[LDA] orthorhombic Cu2GeSe3 (Imm2), (010) surface, 5.9 Å film: work function = 5.21 eV
[PBEsol+D3(BJ)] wurtzite SeZn, (10-10)-oriented surface, 13.8 Å slab (remark: doubtful: it includes the strain energy of another functional's geometry): surface energy = 0.62 J/m2; vs experiment: SeZn (F-43m): surface energy 0.6 J/m² ((110) face, fracture energy, fracture experiments)